| formula | case | method | remark | activation barrier from the separately adsorbed reactants [eV] |
|---|---|---|---|---|
| reaction Rh(hfac)(CO)2* + O* → Rh(CO)2* + CF3C(O)2CHC(CF3)O* on Rh(211) precovered with 5.6 O per nm² | 1.78 nm² cell, hfac: hexafluoroacetylacetonate | rev-vdW-DF2 | this method missed its lab check on clean surfaces' barriers; the layer rearranges into a higher form than its reference, and a lower one may exist; the barrier may be too low, as DFT didn't follow the whole path; DFT didn't follow the whole path | 1.16 |